DFT results

Q: What does PBEsol give for Zn substituting for Mn in MoMnCo2 [P4/mmm] (1 in 8)?
A: The unit-cell parameter a is 3.573 Å, the unit cell dimension c is 3.575 Å, the average distance from the dopant site to its 12 nearest neighbors is 2.563 Å and the change in average atomic volume is 0.618 %.

Q: What does TM give for the (10-10) facet of MgZn5Se4Te2 [#157] (18.5 Å film) (remark: doubtful: it includes the strain energy of another functional's geometry)?
A: The specific surface energy is 0.34 J/m^2.

Task: estimate the r²SCAN result for Cu replacing Mg in MgTaPd6 [#123] (1 in 4).
Answer: density of states within about 0.4 eV of the Fermi energy 0.527 states/eV per atom

Q: What does HSE12s give for the (110) facet of Ta8Ir [#139] (20.5 Å film)?
A: The electron work function is 4.95 eV.

Task: estimate the PBEsol+U result for the (11-20) surface of HCoO2 [R-3m] (11.4 Å film).
Answer: largest single-site spin moment (m_max) 3.105 μB

Task: estimate the vdW-DF2 result for the (10-10) facet of KCoCl3 [#194] (11.8 Å film).
Answer: total magnetic moment per atom 0.60 μ_B/atom

Task: estimate the LDA result for BaPdPb3 [Fmm2].
Answer: density of states within about 0.4 eV of the Fermi energy 0.395 states/eV per atom

Task: estimate the MACE-MPA-0 (machine-learned potential) result for a neutral Si antisite on the Ge site (site 1 of 2) in ordered Ge0.375Si0.625 [#115] (32-atom cell, Ge-rich).
Answer: E_f -0.10 eV

Task: estimate the r²SCAN result for Zr3Ni4Si2Ge2 [#8].
Answer: density ρ 7.357 g/cm3, ⟨dNN⟩ 2.459 Å, unit-cell parameter a 14.33 Å, unit-cell parameter b 3.885 Å, unit cell dimension c 6.438 Å and lattice parameter β (conventional cell) 116.6 degrees

Q: What does PBEsol give for V2Au3 [#129] (remark: doubtful)?
A: The atomic volume is 15.6 Å³/atom.

Q: What does r2SCAN+rVV10 give for the (0001) facet of rhombohedral trinickel disulfide (4.7 Å film)?
A: The density of states within about 0.2 eV of the Fermi energy is 1.160 states/eV per atom.

Q: What does HSE06 give for S replacing As (site 1 of 2) in ordered InP0.5As0.25Sb0.25 [#38] (12.5% S)?
A: The calculated width of the largest electronic gap close to EF is 0.310 eV and the calculated HOMO-LUMO gap is 0.000 eV.

Task: estimate the MACE-MPA-0 (machine-learned potential) result for Co4Cu [#187].
Answer: K0 180 GPa

Task: estimate the LDA result for Pd4Pt2Ge3 [#38].
Answer: density of states within about 0.4 eV of the Fermi energy 0.222 states/eV per atom

Q: What does HSE06 give for Sc4BiS2 [#11]?
A: The density of states within about 0.4 eV of the Fermi energy is 0.401 states/eV per atom.

Q: What does r2SCAN+SOC give for Ti substituting for Nb (14-fold site) in Nb6CP2 [C2/m] (1 in 18)?
A: The energy of substitution is -0.45 eV.

Q: What does r²SCAN give for MgIn8 [I4/mmm]?
A: The E_f is -0.02 eV atom⁻¹.

Task: estimate the r²SCAN result for Zn substituting for B in AgBC4N4 [P-43m] (1 in 4).
Answer: total spin magnetic moment of the cell 1 μB and largest single-site spin moment (m_max) 0.152 μB

Q: What does r²SCAN give for CsK2HSe2O8 [#8]?
A: The E_f is -1.37 eV atom⁻¹.

Q: What does r²SCAN give for As replacing P (6-fold site) in ordered InP0.5Sb0.5 [#2] (1 in 9)?
A: The density of states within about 0.4 eV of the Fermi energy is 0.285 states/eV per atom.

Q: What does LDA give for the (110) surface of TaRhCoZn [F-43m] (8.5 Å film) (remark: doubtful: it includes the strain energy of another functional's geometry)?
A: The specific surface energy is 2.59 J/m^2.

Task: estimate the PBEsol result for RuCoNi2Al4 [#25] (remark: doubtful: the average over energy may be far from the value at the Fermi level itself, and can even change the other way).
Answer: density of states within about 0.4 eV of the Fermi energy 0.467 states/eV per atom

Task: estimate the r²SCAN result for LaScO4 [Cm].
Answer: unit-cell parameter a 6.627 Å, unit-cell parameter b 3.837 Å, unit cell dimension c 6.195 Å, density ρ 5.274 g/cm3, ⟨dNN⟩ 1.939 Å and average distance from La to its 7 nearest neighbors 2.442 Å

Task: estimate the HSEsol result for the (11-20) surface of CdS [R3m] (6.2 Å film) (remark: doubtful: it includes the strain energy of another functional's geometry).
Answer: specific surface energy 0.47 J/m^2

Q: What does r²SCAN give for YCu2Si2 [#69]?
A: The density of states within about 0.4 eV of the Fermi energy is 0.214 states/eV per atom, the Hill-averaged shear modulus GH is 80.32 GPa, the VRH Young's modulus is 198.5 GPa, the polycrystalline Poisson's ratio ν (Hill average) is 0.236, the vL (polycrystal) is 6.328 km s⁻¹ and the transverse sound velocity vt of the polycrystalline aggregate is 3.720 km s⁻¹.

Task: estimate the r²SCAN result for the (010) facet of Mo2Co3Si4 [#44] (17.3 Å film).
Answer: electron work function 4.60 eV

Q: What does vdW-DF3-opt2 give for neutral H in an interstitial position in filled skutterudite LaPt4Ge12 (34-atom cell, from the pure elements) (remark: doubtful: it includes the strain energy of another functional's geometry)?
A: The E_f is 0.32 eV.

Q: What does r2SCAN+rVV10 give for N replacing B in Cr2NiB2 [#127] (1 in 16)?
A: The energy of substitution is 1.97 eV.

Q: What does r2SCAN-L give for a neutral Al vacancy in Hf3Au2CuAl3 [P31m] (27-atom cell)?
A: The density of states within about 0.4 eV of the Fermi energy is 0.460 states/eV per atom.

Q: What does PBEsol give for GaAlBi2 [I-42d]?
A: The E_f is 0.08 eV atom⁻¹.

Task: estimate the HSE06 result for the (110) facet of Cs2CrF6 [#225] (12.6 Å film).
Answer: total magnetic moment per atom 0.22 μ_B/atom

Task: estimate the HISS result for Pt4Ni3Pd3Cu2 [I4/mmm].
Answer: density of states within about 0.4 eV of the Fermi energy 0.424 states/eV per atom, spin polarisation near the Fermi level -28.65 % and largest single-site spin moment (m_max) 1.440 μB